Simulation summary

When PtPdCo2 (Cmmm, #65) is calculated with r2SCAN+SOC, the orbital moments (spins along b, Pd) is 0.023 μB, the orbital moments (spins along b, Pt) is 0.095 μB, the orbital moments (spins along a, Co) is 0.089 μB, the orbital moments (spins along a, Pd) is 0.031 μB and the orbital moments (spins along a, Pt) is 0.082 μB.

When FePd3Pt4 (I4/mmm) is calculated with r2SCAN+SOC, the orbital moments (spins along c, Fe) is 0.077 μB, the orbital moments (spins along c, Pt) is 0.092 μB, the orbital moments (spins along a, Fe) is 0.076 μB and the orbital moments (spins along a, Pt) is 0.127 μB.

When CrRu (Cmmm) is calculated with r2SCAN+SOC, the orbital moments (spins along c, Cr) is -0.003 μB and the orbital moments (spins along b, Cr) is 0.004 μB.

We ran r2SCAN+SOC on Ga2AuRh4Ni (P4/mmm, #123) and found that its orbital moments (spins along c, Rh) is 0.019 μB and its orbital moments (spins along a, Rh) is 0.024 μB.

When FePSe (Pmn21, #31) is calculated with r2SCAN+SOC, the orbital moments (spins along c, Fe) is 0.022 μB, the orbital moments (spins along c, Se) is 0.003 μB, the orbital moments (spins along a, Fe) is 0.018 μB and the orbital moments (spins along a, Se) is 0.001 μB.

When C14 Ni3Ta2Si is calculated with r2SCAN+SOC, the orbital moments (spins along c, Si) is 0.002 μB and the orbital moments (spins along a, Si) is 0.000 μB.

When Cr3PdTe8 (R-3m, #166) is calculated with r2SCAN+SOC, the orbital moments (spins along c, Pd) is -0.006 μB, the orbital moments (spins along c, Cr) is 0.008 μB, the orbital moments (spins along a, Pd) is -0.012 μB and the orbital moments (spins along a, Cr) is 0.012 μB.

We ran r2SCAN+SOC on MgNiRh4Al2 (P4/mmm) and found that its orbital moments (spins along c, Rh) is 0.018 μB and its orbital moments (spins along a, Rh) is 0.015 μB.

We ran r2SCAN+SOC on Fe7Ta2 (Fmmm, #69) and found that its orbital moments (spins along c, Ta) is -0.017 μB and its orbital moments (spins along b, Ta) is -0.026 μB.

We ran r2SCAN+SOC on IrFeZrSc (F-43m, #216) and found that its orbital moments (spins along c, Fe) is 0.011 μB, its orbital moments (spins along a, Fe) is 0.020 μB and its orbital moments (spins along a, Ir) is 0.012 μB.

We ran r2SCAN+SOC on CoYGeH (P4/nmm, #129) and found that its orbital moments (spins along c, Co) is 0.052 μB and its orbital moments (spins along a, Co) is 0.051 μB.

When ZnNi4Co2 (C2/m, #12) is calculated with r2SCAN+SOC, the orbital moments (spins along [1 0 −0.47], Co) is 0.082 μB and the orbital moments (spins along [0.34 0 1], Co) is 0.071 μB.